Computed values

With B3LYP-D4/C-PCM, we obtain for the first transition state in the aqueous cleavage of the Si-B bond of Si(OH)3-BH3⁻ (a cluster model of boron-doped silicon) by HF (3 further explicit waters, etchant at 1 mol/L, direct path with no adduct; at this point: H transfer) a Si–B distance to the leaving group of 2.000 Å and a magnitude of the imaginary frequency ν‡ of 481 cm^-1.